Calculated properties

Within DFT (r2SCAN), trigonal B8BiNbSc3SnZr(0001) surface (space group No. 156) is found to have a surface energy per unit area of 0.18 J m⁻².
monoclinic GeS5Sc6 (space group No. 12) was studied in DFT (r2SCAN) (remark: 100% if the elements aren't told apart), where its percentage area of the main crystallographic form in the equilibrium habit equals 67 %.
monoclinic Al2MgSe4 (space group No. 7) was studied in r2SCAN+rVV10, where its ΔE_f equals -1.15 eV/atom.
Within DFT (r2SCAN), rhombohedral B4Li2V (space group No. 166) is found to have a ΔE_f of -0.49 eV/atom.